Computed values

| Compound | Space group | System | Method | Work function φ [eV] |
|---|---|---|---|---|
| TiNbMoCo | Imm2 | (010) surface, 8.5 Å film | SCAN+rVV10 | 4.32 |